First-principles data

| crystal | case | theory | remark | result |
|---|---|---|---|---|
| In-Ga-Zn oxide (amorphous, 3:2:1 metal atomic ratio) | O atom (bonded to 2 In, 1 Ga and 1 Zn; 3.68 Å from the defect) at an O vacancy holding two H (charge +2; as one H on metal and a hydroxyl; the missing O was bonded to 2 In and 2 Ga; nearest metals Ga at 1.7 Å, In at 2.3 Å, In at 2.4 Å, Ga at 2.6 Å and In at 3.5 Å) | LAK on r2SCAN geometries | such values missed their lab check; a learned potential made the glass | nuclear quadrupole coupling constant C_Q of ¹⁷O -2.07 MHz |
| amorphous In-Ga-Zn oxide (In:Ga:Zn = 3:1:1) | O atom (neighbours Zn at 2.09 Å (which has 4 O), In at 2.19 Å (5 O), In at 2.25 Å (5 O), In at 2.31 Å (4 O); 2.42 Å from the defect) at an O vacancy holding one H (charge -1; as H on metal; the missing O was bonded to 2 In and 2 Zn; nearest metals Zn at 1.8 Å, Zn at 1.9 Å, In at 2.1 Å, In at 2.6 Å and Zn at 3.7 Å) | LAK on r2SCAN geometries | such values missed their lab check; a learned potential made the glass; it may ionize in a larger cell; metals trap two of the electrons, and in HSE06 such forms are almost never as stable as charge +1 | nuclear quadrupole coupling constant C_Q of ¹⁷O -1.19 MHz; quadrupolar asymmetry parameter ηQ 0.67 |
| amorphous In-Ga oxide (In:Ga = 2:1) | O atom (bonded to 3 In; to 3 In and 1 Ga without the defect; 2.27 Å from the defect) at an O vacancy (charge +2; the missing O was bonded to 4 In; nearest metals In at 2.1 Å, In at 2.2 Å, In at 2.4 Å, In at 2.7 Å and In at 3.2 Å) | LAK on r2SCAN geometries | such values missed their lab check; a learned potential made the glass | nuclear quadrupole coupling constant C_Q of ¹⁷O 3.05 MHz |
| amorphous In-Zn oxide (In:Zn = 2:1) | O atom (bonded to 4 In at 2.20 to 2.33 Å), defect-free, quenched sample 4 | r2SCAN with semicore states | such values missed their lab check; a learned potential made the glass | nuclear quadrupole coupling constant C_Q of ¹⁷O -1.93 MHz |